Computed values

At the RPBE//rev-vdW-DF2 level, MoO2Br2* + AlH3* → AlH3Br* + MoO2Br* on Mo(110) (remark: the path may rise further; only an estimate, as no saddle converged) shows an activation barrier from the separately adsorbed reactants of 0.86 eV. At the HSE06 level, interstitial O in non-crystalline In-Zn oxide of metal ratio In:Zn = 2:1 (site where it relaxes to a peroxide ion in the 0 charge state, with one O coordinated to In at 2.11 and 2.23 Å and the other to Zn at 1.97 Å and In at 2.20 Å) (remark: a learned potential made the glass; not checked against measurements, and a related check on crystals missed; a single hole may be bound too weakly; one site in one model) shows an effective correlation energy U of -0.76 eV. At the LAK on r2SCAN geometries level, a Ga atom (neighbours O at 1.86, 1.91, 1.92, 1.92 and 2.09 Å; nearest metal Ga at 2.85 Å; 3.89 Å from the defect) at an O vacancy (charge +1; the missing O was bonded to 3 Ga; nearest metals Ga at 1.6 Å, Ga at 2.8 Å, Ga at 2.9 Å, Ga at 3.2 Å and Ga at 3.3 Å) in amorphous Ga2O3 (remark: a learned potential made the glass; this form is never the stable one in HSE06) shows a net s spin on the atom (in its PAW sphere) of 0.001 electrons, a net p spin on the atom (in its PAW sphere) of 0.000 electrons and a net d spin on the atom (in its PAW sphere) of 0.001 electrons. According to HSE06 ΔSCF on r2SCAN+rVV10 geometries, a Si atom (in C2H8NSi; bonded to 2 H and N, and to O of the surface) of reacted SiH3(NMe2) (split into C2H8NSi (on O and Zn) and H (on Ga)) on bare amorphous InGaZnO4 (coverage 0.86 per nm²) (remark: not checked against measurements; one small patch, and a learned potential made the glass; other products may be lower) has a core-level Si 2p3/2 binding-energy shift (relative to Si bonded to 3 H and N in gaseous SiH3(NMe2)) of 0.87 eV. At the HSE06 level, Ni on C's site in 4H-SiC (space group P63mc) (on the 2a site with 4 Si neighbours at a mean 1.89 Å) (remark: this method missed its lab check) shows a highest stable charge of 2 e. According to r2SCAN-D4//PBE0-D3(BJ), the gas-phase reaction AlHMe2 + NH3 → AlHMe(NH2) + CH4 (remark: not checked against measurements) has a reaction enthalpy at 298 K of -104.2 kJ/mol. At the one-shot HSE06 on r2SCAN+rVV10 orbitals and geometries level, a free-standing (101) slab of tetragonal (P42/nmc) HfO2 with 6 cation layers (indices based on a 3.6 × 3.6 × 5.2 Å unit cell, 1×2 in-plane supercell, no adsorbates) (remark: not checked against measurements; it may have no barrier to the lower form; only metastable; the k-mesh can miss a band edge) shows an ionisation energy (mean of both faces) of 8.02 eV, an electron affinity (mean of both faces) of 1.87 eV and a calculated band gap (counting any surface states) of 6.2 eV. At the r2SCAN on r2SCAN+rVV10 geometries level, an F atom (bonded to Ru of the surface) of intact adsorbed ClF3 on Ru(0001), with a quarter layer of O in hcp hollows (2×2) (coverage 0.99 per nm²) (remark: partly dissociated, with a bond stretched by over 18%; at best metastable, as a reacted form is lower) shows a Bader charge of F (ground state) of -0.60 e, a Bader charge of F (with the core hole, counting its charge) of -0.02 e and an adsorbate's gain of Bader electrons with the core hole (which overstates the charge transfer) of 0.61. At the scalar-relativistic CCSD(T) level, the He + Kr system (two neutral atoms in free space) (lowest-energy state found, with respect to the isolated atoms) (remark: the same calculation in r2SCAN missed its lab check on noble gases' repulsion below 80 eV) shows an interaction energy (0.3 Å apart) of 628.2 eV, an interaction energy (0.35 Å apart) of 450.8 eV, an interaction energy (0.4 Å apart) of 335.7 eV, an interaction energy (0.45 Å apart) of 254.6 eV, an interaction energy (0.5 Å apart) of 194.7 eV and an interaction energy (0.6 Å apart) of 116.4 eV. At the a collision-limit estimate on CCSD(T)//PBE0-D3(BJ) level, the gas-phase reaction ZnHMe → ZnMe + H (remark: not checked against measurements) shows a log10 of an upper bound on the high-pressure rate constant in s⁻¹ (200 °C) of -21.0, a log10 of an upper bound on the high-pressure rate constant in s⁻¹ (300 °C) of -14.4 and a log10 of an upper bound on the high-pressure rate constant in s⁻¹ (400 °C) of -9.8. According to r2SCAN + T-matrix and Boltzmann transport, Mg-site Ti in rock-salt MgO (+2 charge state, 1 × 10²⁰ defects per cm³, excluding phonon scattering by free carriers) (remark: this method missed its lab check on dopants that give free carriers; the defect's scattering is probably a little low) has a mean phonon-defect scattering rate (2 THz) of 0.11 ns⁻¹, a mean phonon-defect scattering rate (3 THz) of 0.56 ns⁻¹, a mean phonon-defect scattering rate (4 THz) of 2.2 ns⁻¹, a mean phonon-defect scattering rate (6 THz) of 69 ns⁻¹, a mean phonon-defect scattering rate (8 THz) of 98 ns⁻¹ and a mean phonon-defect scattering rate (12 THz) of 150 ns⁻¹. At the PBEsol on rescaled r2SCAN geometries level, a suspended 0.64 nm diameter [111]-oriented nanowire of cubic rhodium silicide (RhSi) (space group P213) (20 atoms/cell, cell formula Rh10Si10, 300 K, I ∥ wire axis) (remark: not checked against measurements) shows a ballistic conductance (Fermi level shifted by -0.2 eV) of 3.05 G₀, a ballistic conductance (Fermi level shifted by -0.1 eV) of 1.72 G₀, a ballistic conductance (Fermi level shifted by +0.1 eV) of 1.38 G₀ and a ballistic conductance (Fermi level shifted by +0.2 eV) of 0.434 G₀.